Computed values

Q: What does r²SCAN give for a H interstitial defect neighboring an O-site vacancy in HfSiO₄ (hafnium(IV) silicate) (I4₁/amd, No. 141) (charge state -3, C1 symmetry)?
A: The H-Si bond distance at the defect site is 1.743 Å and the total spin magnetic moment is 0 μB.

Q: What does HSE give for an O vacancy with added H near the interface of amorphous HfO2 on amorphous In2O3 (0.6 Å into the amorphous In2O3 from interface 1) (remark: one site in one model; a lower structure may be missing; the passivant doesn't stay bonded at the defect; binding against interstitial H probably comes from the glass's unlike sites, not an attraction; includes a wider rearrangement of the stack; not checked against measurements)?
A: The binding energy (positive if bound) relative to interstitial H 4.9 Å into the amorphous In₂O₃, Fermi level at mid-gap of amorphous In₂O₃ is 0.50 eV.

Q: What does CCSD(T)//PBE0-D3(BJ) give for the gas-phase reaction As(iPr)Cl2 → AsCl2 + iPr?
A: The bond dissociation energy at 298 K (as an enthalpy) is 253.2 kJ/mol.

Q: What does transition-state theory on HSE06-D3(BJ)//r²SCAN+rVV10 give for the reaction O-H* + SiMe3(NMe2) → O-SiMe3* + HNMe2 (SiMe3(NMe2) = (dimethylamino)trimethylsilane) on model native oxide of W: a-WO₃, 4.1 OH nm⁻² (A = 1.46 nm², P = 10 Pa) (remark: r2SCAN+rVV10 missed its lab check on sticking probabilities; a higher saddle may lie on the way; a lower path may exist; no saddle was found; one patch of a glass that a learned potential made; with estimated vibrations)?
A: The log10 of the reaction probability at 250 °C is 0.0.

Task: estimate the HSE06 band edges on the r²SCAN+rVV10 line-up result for a wurtzite Al₀.₆₇Sc₀.₃₃N(0001) capacitor with W-terminated WN(0001) electrodes under short-circuit boundary conditions (8-cation-layer monodomain film, minority cations ordered in zigzag chains, sharp interfaces, NiAs-structure WN electrodes strained to the film lattice) (remark: this method missed its lab check).
Answer: electron injection barrier at the electrode from which the polarization points away 0.94 eV, Schottky barrier for electrons ΦBn (P toward the contact) 1.88 eV, EF − EV at the interface that the polarisation points away from 3.33 eV and hole barrier height for polarization directed toward the interface 2.39 eV

Task: estimate the r²SCAN result for an O atom (bonded to 1 Ga and 3 Zn; 3.06 Å from the defect) at an O vacancy (charge 0; the missing O was bonded to 2 In and 1 Zn; nearest metals Zn at 1.6 Å, In at 1.9 Å, In at 1.9 Å, Ga at 3.3 Å and Zn at 3.6 Å) in amorphous InGaZnO4 (cooled at 3 K/ps) (remark: not checked against measurements; a learned potential made the glass; with the core hole its sign may differ).
Answer: O 1s XPS binding energy shift (initial-state approximation) referenced to the mean of all O sites in the defect-free film 0.30 eV and O 1s BE shift (initial state only, same atom, defective minus pristine) 0.10 eV

Q: What does rev-vdW-DF2 give for Al(CH3CH(CH2)CH3)2 adsorbed on Al-terminated γ-TiAl(110) (remark: this method missed its lab check; some starts fell apart, so it may be short-lived)?
A: The formation energy E_f with respect to solid aluminum and gaseous CH₄ and H₂ is 3.96 eV.

Q: What does transition-state theory on optB88-vdW//r²SCAN+rVV10 give for the reaction [C4H9S]* + MoCl5 → Cl* + [C4H9S]MoCl4* at a full inhibitor layer of butanethiol (bound by BuSH → C4H9S* + ½ H2; 5.9 per nm²) on clean Mo(110) surface (A = 1.54 nm², P = 10 Pa) (remark: not checked against measurements; each molecule is taken to wait as the bound ion; from a constrained structure, not a true saddle; the adsorbed precursor is ionized, so this holds only at about one per cell; the rate leaves out the wait in a deeper state, so may be far too fast; the top may be a constrained point on the way into the layer; with estimated vibrations)?
A: The base-10 logarithm of the unimolecular rate constant from the adsorbed state in s⁻¹ at 400 °C is -10.8.

Q: What does r²SCAN-D4//PBE0-D3(BJ) give for the gas-phase reaction ZnH(iPr) → ZnH2 + propene (remark: not checked against measurements)?
A: The enthalpy of reaction at 298 K is 86.9 kJ/mol.

Q: What does HSE give for a Ni-for-Si substitution in 4H-carborundum (4H polytype, charge -1, spin 3/2, on the hexagonal site of Si, about C3v symmetry, nucleus: C with 3 Si at 1.85 Å and 1 Ni at 1.98 Å, 1.98 Å from the atom with the most spin, mean of 3 alike)?
A: The smallest-magnitude principal value of the ¹³C hyperfine tensor is 10.3 MHz, the ¹³C hyperfine tensor eigenvalue with the second-largest absolute value is 10.6 MHz, the largest-magnitude principal component of the carbon-13 HFC tensor is 28.4 MHz and the core-polarization contribution to the ¹³C isotropic hyperfine coupling constant is -7.38 MHz.

Q: What does GGA-PBEsol give for S migration by the interstitial mechanism in diamond cubic Si (Fd-3m) (path: the lowest for long-range travel, charge 0) (remark: the same calculation in r2SCAN missed its lab check)?
A: The pressure derivative of the migration barrier, dE_m/dP is -1.0 Å³, the biaxial strain sensitivity of the activation energy for migration, (001) plane, tension positive, signed minimum over orientations is -90 meV/%, the rate of change of the diffusion barrier with equibiaxial tensile strain in the (001) plane, highest value over orientations is 200 meV/%, the lower limit over orientations of the slope of hopping barrier versus tensile strain, uniaxial loading along [110] is -47 meV/% and the highest change in migration barrier per unit tensile strain over all orientations, uniaxial stress along [110] is 125 meV/%.

Q: What does RPBE + Boltzmann transport with electron-phonon scattering give for Li2PtIn (F-43m) (remark: the same calculation in r2SCAN missed its lab check on Hall coefficients for a constant mean free path)?
A: The ordinary Hall coefficient for ωcτ ≪ 1 at 295 K (RH < 0 for electrons) is 0.993 ×10⁻¹⁰ m³/C and the Hall mobility limited by electron-phonon scattering at T = 295 K is 9.4 cm²/(V s).

Task: estimate the transition-state theory on ωB97M-V//r²SCAN+rVV10 result for the reaction O-H* + HfCp(NMe2)3 → O-Hf(C5H5)(NMe2)2* + HNMe2 (HfCp(NMe2)3 = (cyclopentadienyl)tris(dimethylamido)hafnium) at a full inhibitor layer of 1,2,4-triazole (bound by triazole + OH* → C2H2N3* + H2O; 3.4 per nm²) on amorphous SiO2 with 4.1 OH per nm² (1.45 nm² cell, gas at 10 Pa) (remark: not checked against measurements; from a constrained structure, not a true saddle; one patch of a glass that a learned potential made; the slab has a lower form; with estimated vibrations).
Answer: base-10 logarithm of the unimolecular rate constant from the adsorbed state in s⁻¹ at 250 °C -7.5

Q: What does PBE0-D3(BJ)/SMD//B3LYP-D4 give for the aqueous cleavage of the Ga-N bond of Ga(OH)2(H2O)-NHGa(OH)2(H2O) (a cluster model of GaN) by H2SO4 (3 further explicit waters, etchant at 1 mol/L, its parts already together, a path on which the metal first binds the new group) (remark: this method missed its lab check; the change with temperature is unreliable; the metal has fewer neighbors than in many solids, so may react far more easily than its film; the metal may hold too few waters; ωB97M-V's barriers on metals are below measured ones; forms with a further bridge, which can be much lower, were left out)?
A: The common logarithm of the transition-state theory (TST) rate per bond per second with 1 molar pre-associated etchant at 80 °C is 3.0 and the common logarithm of the transition-state theory (TST) rate per bond per second with 1 molar pre-associated etchant at 160 °C is 5.0.

Q: What does r²SCAN-D4//ωB97X-D3(BJ) give for the gas-phase dissociation RhMe → Rh + CH3 (remark: not checked against measurements; a ground state's spin is unsure; an atom's spin-orbit lowering may be too small)?
A: The bond cleavage energy at 0 K is 2.32 eV.

Task: estimate the PBEsol on HSE06 geometries result for a Si dangling bond (backed by three Si) (charge -1; 0.4 Å into the Si from the Si/SiO2 interface at the channel's lower face; nearest its centre are Si at 0.0 Å, Si at 2.4 Å and Si at 2.4 Å) in a stack of Hf₀.₅Zr₀.₅O₂/SiO₂ gate stack on Si(001) (remark: atoms' shifts narrowly missed their lab check; one small model of the interface).
Answer: defect-induced initial-state Si 2p core-level shift for one atom 0.0 Å from the defect center -0.91 eV, defect-induced Si 2p core-level binding energy shift (initial-state approximation, single atom at 2.4 Å from the defect centre, lower-valued of 2 groups there) -0.50 eV, defect-induced initial-state Si 2p binding-energy shift averaged over 2 atoms 2.4 Å from the defect center (higher-valued of 2 site types at that distance) -0.34 eV, defect-induced initial-state O 1s core-level shift for one atom 3.4 Å from the defect center -0.23 eV, defect-induced O 1s core-level binding energy shift (initial-state approximation, single atom at 3.5 Å from the defect centre, lower-valued of 2 groups there) -0.38 eV and defect-induced initial-state O 1s binding-energy shift averaged over 3 atoms 3.5 Å from the defect center (higher-valued of 2 site types at that distance) -0.25 eV

Task: estimate the r²SCAN + T-matrix and Boltzmann transport result for a Ni interstitial defect in InP (indium monophosphide) (neutral, defect concentration 1 × 10²⁰ cm⁻³) (remark: this method missed its lab check).
Answer: mean defect-induced phonon scattering rate at 0.5 THz 0.049 ns⁻¹, mean defect-induced phonon scattering rate at 1 THz 4.7 ns⁻¹, mean defect-induced phonon scattering rate at 1.5 THz 84 ns⁻¹, mean defect-induced phonon scattering rate at 2 THz 67 ns⁻¹ and mean defect-induced phonon scattering rate at 3 THz 67 ns⁻¹

Q: What does PBE0-D3(BJ)//ωB97X-D3(BJ) give for gaseous SbO2(OH) (name: hydroxodioxoantimony) (remark: not checked against measurements)?
A: The VIE is 11.22 eV, the AIE is 10.76 eV, the vertical first electron affinity is 1.64 eV, the electron affinity (adiabatic) is 3.02 eV and the E(neutral) − E(anion) at the anion's equilibrium geometry is 3.71 eV.

Q: What does r²SCAN on r²SCAN+rVV10 geometries give for a surface Si atom (bonded to 4 Ni and Si, and to Si of the adsorbate; 0.1 Å above the adsorbate-free surface's top heavy atom; one of 2 alike) beside reacted SiH3 (split into SiH2 (on Ni and Si) and H (on Si)) on pristine (010) facet of Pnma NiSi (smallest lattice constant b) (adsorbate coverage of 0.89 per nm²) (remark: the thin slab distorts; the surface is metastable, as it has a lower form; other products may be lower)?
A: The Bader atomic charge q(Si) in the electronic ground state is 0.32 e, the Bader atomic charge q(Si) in the core-hole final state, hole charge counted is -0.71 e and the spread of the Si 2p3/2 initial-state shifts across like atoms (highest minus lowest) is 0.14 eV.

Task: estimate the r²SCAN result for a Zn atom (bonded to 3 O; 3.57 Å from the defect) at interstitial H (charge +1; as a hydroxyl; nearest metals Ga at 2.4 Å, Ga at 2.5 Å, Zn at 2.8 Å, Zn at 2.9 Å and Zn at 3.3 Å) in amorphous Ga-Zn-O with Ga:Zn = 2:1 (remark: such values missed their lab check; a learned potential made the glass; includes a lasting rearrangement of the glass).
Answer: zinc-67 quadrupolar coupling C_Q 59.0 MHz and EFG asymmetry parameter η 0.19

Q: What does r²SCAN+rVV10 give for aluminum-doped ZrO₂, antipolar orthorhombic phase (Pbca), 6.25% of cation sites doped, 1.56% of oxygen sites vacant as compensation (εxx = εyy = 0% referred to the polar phase's (001) plane, this phase's own lowest-energy orientation, one SQS realization, Zr₃₀Al₂O₆₃) (remark: not checked against measurements)?
A: The ΔE relative to the polar Pca2_1 film is 9.1 meV per formula unit.

Q: What does HSE give for an oxygen–germanium divacancy in rutile germanium(IV) oxide (charge -1, spin 1/2, about Cs symmetry, nucleus: Ge with 6 O at 1.78 to 1.95 Å, 3.34 Å from the atom with the most spin, mean of 2 alike) (remark: the isotropic part lacks core polarization)?
A: The isotropic ⁷³Ge hyperfine constant is 0.96 MHz and the b(⁷³Ge) (hyperfine tensor with A∥ = a + 2b) is -0.08 MHz.

Q: What does r²SCAN give for one H atom captured by the Al monovacancy in Ni₃Al (trinickel aluminide) (Pm-3m, No. 221) (remark: not checked against measurements; run without spin, though r2SCAN would give the crystal moments; run without spin, though it lies lower with spin)?
A: The common logarithm of the vacancy content per matrix atom that puts half of the H in H–vacancy complexes at 100 °C is -4.2, the common logarithm of the vacancy content per matrix atom that puts half of the H in H–vacancy complexes at 400 °C is -3.2 and the common logarithm of the vacancy content per matrix atom that puts half of the H in H–vacancy complexes at 800 °C is -2.8.

Q: What does GGA-PBEsol give for the step along [010] on the (100) surface of Al (Fm-3m) (unreconstructed, one layer high, from the vicinal (301) surface with terraces 6.0 Å wide, for the Al atom with 9 neighbours within 3.41 Å)?
A: The outward relaxation perpendicular to the vicinal surface relative to the bulk-terminated position is 0.10 Å and the average bond length change relative to bulk is 0.9 %.